First-principles data

When a C atom (bonded to H, 2 C and Hf; one of 8 alike) of intact adsorbed Hf(MeCp)2Me(OMe) on dehydrated a-SiO₂ surface carrying free OH groups (1.4 per nm²) alongside strained, exposed Si atoms (coverage 0.69 per nm²) is calculated with HSE06 ΔSCF on r²SCAN+rVV10 geometries (remark: its lab check passed, but had no case like this; one small patch, and a learned potential made the glass; the surface is metastable, as it has a lower form), the C 1s XPS binding energy referred to the vacuum level of the surface before adsorption and calibrated to a single measured peak is 289.80 eV.

We ran PBEsol ΔSCF on r²SCAN+rVV10 geometries on a C atom (bonded to 2 H and 2 C; one of 4 alike) of intact adsorbed HexSH on Ru(0001), with a quarter layer of O in hcp hollows (2×2) (coverage 0.99 per nm²) (remark: its lab check passed, but had no case like this; the hole is probably overscreened in this small cell) and found that its C 1s XPS peak position on a Fermi-referenced binding-energy scale calibrated with one measured line is 284.78 eV.